Simulation summary

Task: estimate the DFT (r2SCAN) result for AlHf3N2 in P63/mmc.
Answer: avg. Bader charge (Al) -0.84 e, avg. Bader charge (Hf) 1.59 e and avg. Bader charge (N) -1.97 e

Q: What does r2SCAN+rVV10 give for C12H16N2 in P21/c?
A: The avg. Bader charge (C) is 0.14 e, the avg. Bader charge (H) is 0.05 e and the avg. Bader charge (N) is -1.29 e.

Task: estimate the DFT (r2SCAN) result for Ag3BS3 in C2/c.
Answer: avg. Bader charge (Ag) 0.42 e, avg. Bader charge (B) 1.74 e and avg. Bader charge (S) -1.00 e

Task: estimate the DFT (r2SCAN) result for ZrTiMoPt in F-43m.
Answer: avg. Bader charge (Zr) 1.49 e, avg. Bader charge (Ti) 1.36 e, avg. Bader charge (Mo) -0.74 e and avg. Bader charge (Pt) -2.11 e

Task: estimate the DFT (r2SCAN) result for Nd2MgCu2 in P4/mbm.
Answer: avg. Bader charge (Nd) 1.20 e, avg. Bader charge (Mg) 0.74 e and avg. Bader charge (Cu) -1.57 e

Q: What does DFT (r2SCAN) give for ZrTa2N4 in Cmcm?
A: The avg. Bader charge (Zr) is 2.27 e, the avg. Bader charge (Ta) is 2.36 e and the avg. Bader charge (N) is -1.75 e.

Q: What does DFT (r2SCAN) give for Ti2ReZn in P4/mmm?
A: The avg. Bader charge (Ti) is 1.31 e, the avg. Bader charge (Re) is -1.68 e and the avg. Bader charge (Zn) is -0.94 e.

Task: estimate the DFT (r2SCAN) result for Cu2MgSiSe2S2 in Fmm2.
Answer: avg. Bader charge (Cu) 0.47 e, avg. Bader charge (Mg) 1.67 e, avg. Bader charge (Si) 2.40 e, avg. Bader charge (Se) -1.17 e and avg. Bader charge (S) -1.33 e

Task: estimate the r2SCAN+rVV10 result for GaTeCl in Pnnm.
Answer: avg. Bader charge (Ga) 0.93 e, avg. Bader charge (Te) -0.31 e and avg. Bader charge (Cl) -0.62 e

Q: What does r2SCAN+U give for MgInMoF6 in P-31c?
A: The avg. Bader charge (Mg) is 1.79 e, the avg. Bader charge (In) is 0.99 e, the avg. Bader charge (Mo) is 2.15 e and the avg. Bader charge (F) is -0.82 e.

Q: What does DFT (r2SCAN) give for Zr3Rh4Ge2Si2 in Immm?
A: The avg. Bader charge (Zr) is 1.66 e, the avg. Bader charge (Rh) is -0.97 e, the avg. Bader charge (Ge) is -0.89 e and the avg. Bader charge (Si) is 0.34 e.

Q: What does r2SCAN+rVV10 give for Ta2PdSe4S2 in C2/m?
A: The avg. Bader charge (Pd) is 0.13 e, the avg. Bader charge (Ta) is 1.95 e, the avg. Bader charge (Se) is -0.57 e and the avg. Bader charge (S) is -0.88 e.

Task: estimate the DFT (r2SCAN) result for Rh5IrAl6 in Cmmm.
Answer: avg. Bader charge (Rh) -2.01 e, avg. Bader charge (Ir) -2.76 e and avg. Bader charge (Al) 2.14 e

Task: estimate the DFT (r2SCAN) result for ZrPd9Al2 in P4/mmm.
Answer: avg. Bader charge (Zr) 1.82 e, avg. Bader charge (Pd) -0.57 e and avg. Bader charge (Al) 1.67 e

Task: estimate the DFT (r2SCAN) result for Pd4Pt5Ge4 in I4/m.
Answer: avg. Bader charge (Pd) -0.16 e, avg. Bader charge (Pt) -0.43 e and avg. Bader charge (Ge) 0.69 e

Q: What does DFT (r2SCAN) give for Zr2NiPtSn2 in Pm?
A: The avg. Bader charge (Zr) is 1.66 e, the avg. Bader charge (Ni) is -1.13 e, the avg. Bader charge (Pt) is -1.90 e and the avg. Bader charge (Sn) is -0.14 e.

Q: What does DFT (r2SCAN) give for Ti4FeGe3 in I4/mcm?
A: The avg. Bader charge (Ti) is 1.13 e, the avg. Bader charge (Fe) is 0.05 e and the avg. Bader charge (Ge) is -1.52 e.

Q: What does DFT (r2SCAN) give for CaP6N12H4 in Cmce?
A: The avg. Bader charge (Ca) is 1.64 e, the avg. Bader charge (P) is 3.67 e, the avg. Bader charge (N) is -2.12 e and the avg. Bader charge (H) is 0.45 e.

Task: estimate the DFT (r2SCAN) result for CaZr(SO4)3 in R3c.
Answer: avg. Bader charge (Ca) 1.71 e, avg. Bader charge (Zr) 2.82 e, avg. Bader charge (S) 4.14 e and avg. Bader charge (O) -1.41 e

Q: What does DFT (r2SCAN) give for CrNi4Cu in P4/mmm?
A: The avg. Bader charge (Cr) is 0.61 e, the avg. Bader charge (Ni) is -0.16 e and the avg. Bader charge (Cu) is 0.04 e.

Q: What does r2SCAN+rVV10 give for Ag2CuAlTe4 in I-4?
A: The avg. Bader charge (Ag) is 0.13 e, the avg. Bader charge (Cu) is 0.24 e, the avg. Bader charge (Al) is 1.95 e and the avg. Bader charge (Te) is -0.61 e.

Task: estimate the DFT (r2SCAN) result for Na2LiScCl6 in R3.
Answer: avg. Bader charge (Na) 0.89 e, avg. Bader charge (Li) 0.92 e, avg. Bader charge (Sc) 2.03 e and avg. Bader charge (Cl) -0.79 e

Q: What does DFT (r2SCAN) give for NaBa3SbO6 in R-3c?
A: The avg. Bader charge (Na) is 0.86 e, the avg. Bader charge (Ba) is 1.56 e, the avg. Bader charge (Sb) is 2.91 e and the avg. Bader charge (O) is -1.41 e.

Task: estimate the r2SCAN+rVV10 result for C4H12Cl4N2Pt in Cmce.
Answer: avg. Bader charge (N) -1.10 e, avg. Bader charge (H) 0.23 e, avg. Bader charge (Pt) 0.52 e, avg. Bader charge (C) 0.27 e and avg. Bader charge (Cl) -0.53 e

Task: estimate the DFT (r2SCAN) result for ScMoGe in P4/nmm.
Answer: avg. Bader charge (Sc) 1.45 e, avg. Bader charge (Mo) 0.09 e and avg. Bader charge (Ge) -1.54 e

Task: estimate the r2SCAN+rVV10 result for C14H12CoN2O10 in P-1.
Answer: avg. Bader charge (N) -1.31 e, avg. Bader charge (H) 0.39 e, avg. Bader charge (Co) 1.43 e, avg. Bader charge (C) 0.65 e and avg. Bader charge (O) -1.25 e

Task: estimate the DFT (r2SCAN) result for Ca3Pt3Ge in C2/m.
Answer: avg. Bader charge (Ca) 1.39 e, avg. Bader charge (Pt) -1.45 e and avg. Bader charge (Ge) 0.18 e

Task: estimate the r2SCAN+U+rVV10 result for TlCaMnBr6 in P-3.
Answer: avg. Bader charge (Tl) 0.93 e, avg. Bader charge (Ca) 1.56 e, avg. Bader charge (Mn) 1.36 e and avg. Bader charge (Br) -0.64 e

Q: What does DFT (r2SCAN) give for TiRhSn in Cm?
A: The avg. Bader charge (Ti) is 1.43 e, the avg. Bader charge (Rh) is -1.44 e and the avg. Bader charge (Sn) is 0.01 e.

Task: estimate the DFT (r2SCAN) result for ScTaP in Pnma.
Answer: avg. Bader charge (Sc) 1.47 e, avg. Bader charge (Ta) 0.34 e and avg. Bader charge (P) -1.81 e

Task: estimate the DFT (r2SCAN) result for Ag5Au2 in C2/c.
Answer: avg. Bader charge (Ag) 0.12 e and avg. Bader charge (Au) -0.30 e

Task: estimate the r2SCAN+rVV10 result for Sr3Ca2LaTe6 in C2/m.
Answer: avg. Bader charge (Sr) 1.45 e, avg. Bader charge (Ca) 1.47 e, avg. Bader charge (La) 1.62 e and avg. Bader charge (Te) -1.48 e